## thermal atomic layer deposition of Ru on Ru(0001) using RuF5, NH3 and H2, pulsed in that order, doses: 10 Pa for 2 s then 100 Pa for 10 s then 100 Pa for 10 s, with 5 s purges
a mean-field microkinetic model on RPBE//rev-vdW-DF2 (worse than guessing on published processes) results
remark: this model missed its lab check; no growth of Ru; that may be false, as this functional puts deposition too far uphill
net Ru growth per cycle (100 °C): 0.00 atoms/nm²
net Ru growth per cycle (200 °C): 0.00 atoms/nm²
net Ru growth per cycle (300 °C): 0.00 atoms/nm²

## thermal ALD of RuSi on Ru/Si-terminated CsCl-type RuSi(110) from Ru(Me-amd)2(CO)2, then Si3H8, doses: 10 Pa for 2 s then 100 Pa for 10 s, with 5 s purges, Me-amd: N,N'-dimethylacetamidinate
a mean-field microkinetic model on r2SCAN+rVV10//rev-vdW-DF2 (worse than guessing on published processes) results
remark: this model missed its lab check; growth from the precursor alone may be false; the model has no sink for the precursor's carbon, so any that stays limits growth; unlimited, CVD-like growth from an endless supply of gas, off the film's composition, with solid Si3N4 favoured
net Ru growth per cycle (400 °C): 0.24 atoms/nm²
net Si growth per cycle (400 °C): 0.35 atoms/nm²